First-principles data

At the transition-state theory on r2SCAN+rVV10 level, the reaction O-H* + W(NtBu)2(NMe2)2 → O-W(NtBu)2(NMe2)* + HNMe2 (first ligand exchange) on α-cristobalite SiO2(101) with 4.9 single silanols per nm² (1.63 nm² cell) (remark: this method missed its lab check on barriers) shows a log10 k (s⁻¹) for barrier crossing from the adsorbed state, 100 °C of 11.4, a log10 k (s⁻¹) for barrier crossing from the adsorbed state, 200 °C of 11.7, a log10 k (s⁻¹) for barrier crossing from the adsorbed state, 300 °C of 11.9 and a log10 k (s⁻¹) for barrier crossing from the adsorbed state, 400 °C of 12.1.
According to HSE06, an interstitial O2 molecule in amorphous In-Ga oxide (In:Ga = 1:1) (at a site beside a void where it rests at charge 0 as a triplet O2 molecule, with O bonded to no metal, and O bonded to no metal) (remark: a learned potential made the glass; not checked against measurements, and a related check on crystals missed; one site in one model) has a U_eff of 0.04 eV.
According to optB88-vdW//rev-vdW-DF2, the reaction CHNH* → CH* + NH* on Rh(111) (remark: not checked against measurements) has a reaction energy with each species adsorbed separately of -0.59 eV.
According to RPBE//rev-vdW-DF2, the formation of HF* and Al* from AlF* and H* on Mo(111) has a barrier height from the separately adsorbed reactants of 1.96 eV.
According to HSE06, the nitrogen–oxygen complex ($\mathrm{N_{i}}$–$\mathrm{O_{i}}$) in 4H-SiC (P6$_3$mc) (4H polytype, charge 0, spin 1/2, about Cs symmetry, nucleus: Si with 1 O at 1.81 Å, 1 N at 1.83 Å and 3 C at 1.88 to 1.92 Å, 1.83 Å from the atom with the most spin) (remark: this charge is never the stable one) has a ∫(ρ↑ − ρ↓) dV over the atom's Voronoi cell of 0.001 electrons, a spin-up minus spin-down s occupation in the atom's PAW sphere of -0.002 electrons, a p-orbital spin population in the atom's PAW sphere of -0.007 electrons and a d-projected spin magnetization within the atom's PAW sphere of 0.007 electrons.
At the ωB97M-V/C-PCM//B3LYP-D4 level, the neutral aqueous hydrolysis of Si(SiH$_3$)$_2$(OH)-H (a molecular model of silicon) at the Si–H bond (in neat water with 3 additional explicit waters, associative route) (remark: this method missed its lab check) shows a free energy of the pre-reaction complex with respect to the isolated reactants at 25 °C of 14.0 kJ mol⁻¹, a ΔG of the adduct intermediate with respect to the separate reactants at 25 °C of 100.2 kJ mol⁻¹, a Gibbs free energy of TS2 (Si–H bond cleavage with H transfer) relative to the separated reactants at 25 °C of 109.0 kJ mol⁻¹ and a Gibbs energy ΔG of the post-reactive complex relative to the reactants at infinite separation (25 °C) of -60.9 kJ mol⁻¹.
At the LAK ΔSCF on r2SCAN geometries level, the metal atom (of those within 4 Å) whose 1s level changes most at interstitial H (charge +1) in amorphous In-Zn-O with In:Zn = 1:2 (remark: not checked against measurements; a learned potential made the glass) shows an intersite spread in the chemical shift of the In 3d photoelectron binding energy (1σ, restricted to the 4 sites where that atom is In) of 0.23 eV.
At the HSE06 (partly with r2SCAN force constants) + T-matrix and Boltzmann transport level, O on Ge's site in zinc-blende GeSi (F-43m) (ordered model, neutral, O relaxed off the site, like an interstitial beside a vacancy, 1e20 defects/cm³) (remark: the same calculation in r2SCAN missed its lab check; from a small supercell, whose images affect the defect strongly; the real, disordered material conducts heat much less well) shows a lattice contribution to thermal conductivity at 300 K including boundary scattering with L$_b$ = 20 nm of 6.65 W/(m K), a lattice contribution to thermal conductivity at 300 K including boundary scattering with L$_b$ = 100 nm of 11.6 W/(m K) and a lattice contribution to thermal conductivity at 300 K including boundary scattering with L$_b$ = 1000 nm of 18.4 W/(m K).
According to rev-vdW-DF2//r2SCAN+rVV10, the reaction BuPO3H2 → O2P(OH)Bu* + H* (by O-H scission; BuPO3H2 = butylphosphonic acid) on clean Cu(111) surface (1.48 nm² periodic slab model) (remark: not checked against measurements) has an E(adsorbed products) − E(separated reactants), with the surface annealed of -1.18 eV.
At the PBE0-D3(BJ)//ωB97X-D3(BJ) level, the gas-phase dissociative ionization e⁻ + Ni(EtCp)H → Ni(EtCp)⁺ + H + 2 e⁻ (remark: not checked against measurements; a ground state's spin is unsure) shows a reaction threshold energy from thermochemistry at 0 K of 9.38 eV.
At the PBEsol ΔSCF on r2SCAN+rVV10 geometries level, a C atom (in C2H5S; bonded to 3 H and C) of reacted EtSH (split into C2H5S (on Hf) and H (on O)) on bare m-HfO$_2$(001) surface (θ = 0.95 nm⁻²) (remark: not checked against measurements; the surface is metastable, as it has a lower form; other products may be lower) shows a C 1s XPS chemical shift from C bound to 3 H and one C in gas-phase CH3CH2SH of -0.74 eV.
At the PBEsol on HSE06 geometries level, the nitrogen vacancy in hexagonal BN (at the measured lattice, charge 0, spin 1/2, about Cs symmetry, nucleus: N with 3 B at 1.44 to 1.46 Å, 1.44 Å from the atom with the most spin, mean of 2 alike) shows a ¹⁴N isotropic hyperfine coupling constant of 3.45 MHz, a dipolar hyperfine coupling T of ¹⁴N (A∥ = A$_{iso}$ + 2T) of 0.67 MHz, a ¹⁴N nuclear quadrupole coupling constant of 0.53 MHz and a ∫(ρ↑ − ρ↓) dV over the atom's Voronoi cell of 0.010 electrons.
According to ωB97M-V//ωB97X-D3(BJ), the gas-phase ion-pair dissociation e⁻ + ZnCl(NH$_2$) → Zn(NH$_2$)⁺ + Cl⁻ + e⁻ (remark: not checked against measurements) has a reaction threshold energy from thermochemistry at 0 K of 9.00 eV.
According to HSE06, Bi on Ga's site in GaAl7N8 (Cm) (an ordered alloy) has a maximum stable charge state of 2 e.
At the r2SCAN+rVV10 level, wz-GaN with a cation-site In concentration of 8.33% ((0001) monodomain film, in-plane biaxial strain +1%, a single quasi-random Ga$_{44}$In$_4$N$_{48}$ configuration) (remark: this method missed its lab check) shows an effective piezoelectric coefficient d$_{33}$,f of a clamped film along the film normal of 2.67 pm/V.
At the LDA level, zinc blende AlN with Zr on 12.5% of the cation sites and compensating vacancies on 4.17% of the cation sites (stress-free, one quasi-random Al40Zr6N48 cell) (remark: not checked against measurements) shows an a-axis length of 4.406 angstrom.